Computed values

ordered Hf0.5Zr0.5O2 in Pc, monoclinic, complex formed by substitutional titanium on the hafnium site and a hydrogen interstitial, polar orthorhombic phase, Hf and Zr in alternate (001) planes, charge -3, spin 1, about C1 symmetry, nucleus: Zr with 7 O at 2.07 to 2.34 Å, 3.4 Å from the atom with the most spin
functional: hybrid DFT (HSE06)
remark: hardly checked against measurements for such a metal; the isotropic part is numerically unsure by about 3 MHz; the isotropic part lacks core polarization
zirconium-91 principal hyperfine coupling (smallest in magnitude): 0.54 MHz
⁹¹Zr principal hyperfine coupling constant of intermediate magnitude: 1.17 MHz
⁹¹Zr principal hyperfine coupling constant of largest magnitude: 1.36 MHz

monoclinic zirconium dioxide in P21/c, monoclinic, complex formed by substitutional aluminum on the zirconium site and substitutional chlorine on the oxygen site, charge -1, spin 1/2, on the O site with 3 Zr at a mean 2.09 Å, about C1 symmetry, nucleus: Zr with 6 O at 2.11 to 2.29 Å and 1 Cl at 2.52 Å, with the most spin
functional: hybrid DFT (HSE06)
remark: hardly checked against measurements for such a metal; much of the isotropic part may be the PAW potential's error; the isotropic part is numerically unsure by about 3 MHz; the orbital term is left out, and may be large; the isotropic part lacks core polarization
zirconium-91 principal hyperfine coupling (smallest in magnitude): 35.2 MHz
⁹¹Zr principal hyperfine coupling constant of intermediate magnitude: 61.2 MHz
⁹¹Zr principal hyperfine coupling constant of largest magnitude: 76.0 MHz

o-hafnia in Pca21, orthorhombic, complex formed by substitutional zirconium on the hafnium site and substitutional zirconium on the hafnium site, charge -1, spin 1/2, about C1 symmetry, nucleus: Zr with 7 O at 2.08 to 2.27 Å, part of the defect and with the most spin
functional: hybrid DFT (HSE06)
remark: hardly checked against measurements for such a metal; much of the isotropic part may be the PAW potential's error; the isotropic part is numerically unsure by about 3 MHz; the electron may be partly the host's own; the orbital term is left out, and may be large; the isotropic part lacks core polarization
zirconium-91 principal hyperfine coupling (smallest in magnitude): 19.4 MHz
⁹¹Zr principal hyperfine coupling constant of intermediate magnitude: 51.3 MHz
⁹¹Zr principal hyperfine coupling constant of largest magnitude: 62.2 MHz